First-principles data

Compound	Symmetry	Functional	ΔE_f [eV/atom]
VCrNi6	Amm2	r²SCAN	-0.04
Na2LaPrS4	P2/m	r²SCAN+rVV10	-2.10